crystal & space group & case & functional & O vacancy migration barrier along the lowest-energy path (HSE06) [eV] \\
\hline
MoO₃ (molybdenum(VI) oxide) & I23 & ion: O, by: vacancy, directions: 1 & HSE06 (on a learned potential's structures, which DFT didn't relax again where its forces were small, with any size correction from that potential's own relaxations, and in HSE06's lattice) & 0.13 \\